Calculated properties

palladium(001)/Ca-terminated calcium stannate (010) stack
functional: r²SCAN+rVV10 with HSE06 band edges
ΦBn: 1.18 eV

silver thiophosphate (100) [Pmn2_1]/SrMg2Bi2(10-11) [P-3m1] interface
functional: r²SCAN+rVV10 with HSE06 band edges
valence band offset ΔEv (positive if lower in the substrate): -2.14 eV
conduction band offset ΔEc (positive if lower in the substrate): -0.406 eV

germanium/Si0.46875Ge0.53125 interface, (001) orientation, at the in-plane lattice constant of Si0.3125Ge0.6875
functional: HSE06 + SOC
conduction band offset ΔEc (positive if lower in the first layer): -0.251 eV
valence band offset ΔEv (positive if lower in the second layer): 0.424 eV
calculated band gap Eg of the first layer: 0.699 eV
calculated band gap Eg of the second layer: 0.872 eV

zirconium(10-10) [P6_3/mmc]/tungsten trioxide (001) [P4/nmm] stack
functional: r²SCAN+rVV10 with HSE06 band edges
remark: this method failed a lab check: a barrier's change between two metals on one substrate
ΦBn: -0.843 eV
ΦBp: 2.51 eV

Fe3Co7 (C2/m), (010) surface plane
functional: r2SCAN
surface energy σ: 2.53 J/m^2

P63/mmc Hf(0001) on Pm-3m VIr3(111)
functional: r²SCAN+rVV10
ideal work of separation (W_sep): 5.70 J/m^2
shortest interatomic distance across the interface: 2.60 angstrom
contact potential difference Φ(film) − Φ(substrate): -0.774 eV

Pm-3m KMgH3(110) on Pm-3m BaSnO3(110), fit 2
functional: r²SCAN+rVV10
ideal work of separation (W_sep): 2.37 J/m^2
shortest interatomic distance across the interface: 1.89 angstrom
interface dipole potential: -0.658 eV

film of cadmium sulfide (100) [F-43m] on lead sulfide (100) [Fm-3m]
functional: r²SCAN+rVV10
ideal work of separation (W_sep): 0.635 J/m^2
shortest interatomic distance across the interface: 2.62 angstrom
interface dipole potential: 0.356 eV

In0.125Al0.5625Ga0.3125As/In0.125Al0.4375Ga0.4375As interface, (001) orientation, at the in-plane lattice constant of InP
functional: HSE06 + SOC
conduction band offset ΔEc (positive if lower in the first layer): -0.109 eV
valence band offset ΔEv (positive if lower in the second layer): -0.0811 eV
calculated band gap Eg of the first layer: 1.49 eV
calculated band gap Eg of the second layer: 1.30 eV

Pt(111) on YOF(0001) (rhombohedral oxyfluoride structure)
functional: r²SCAN+rVV10
interface spacing: 2.56 angstrom

film of praseodymium aluminate (11-20) [R-3c] on rubidium trisulfide (100) [Cmc2_1]
functional: r²SCAN+rVV10
ideal work of separation (W_sep): 0.644 J/m^2
shortest interatomic distance across the interface: 2.49 angstrom
interface dipole potential: 1.06 eV

film of cobalt distannide (101) [I4/mcm] on silicon carbide (110) [F-43m]
functional: r²SCAN+rVV10
shortest interatomic distance across the interface: 1.99 angstrom
interface dipole potential: -0.528 eV

film of CuAl(001) [C2/m] on barium tungstate (001) [I4_1/a]
functional: r²SCAN+rVV10
remark: this method failed a lab check: work of separation
ideal work of separation (W_sep): 0.865 J/m^2

film of tungsten(100) [Im-3m] on RuIn3(001) [P4_2/mnm]
functional: r²SCAN+rVV10
shortest interatomic distance across the interface: 2.55 angstrom
interface dipole potential: 0.362 eV

Fm-3m SrO(100) on Pnma GeS(100), fit 3
functional: r²SCAN+rVV10
ideal work of separation (W_sep): 0.658 J/m^2
shortest interatomic distance across the interface: 1.86 angstrom
interface dipole potential: -1.70 eV

phosphorus(010) [Cmce]/beryllium fluoride (10-11) [P3_121] interface
functional: r²SCAN+rVV10 with HSE06 band edges
valence band offset ΔEv (positive if lower in the substrate): 7.78 eV
conduction band offset ΔEc (positive if lower in the substrate): -2.90 eV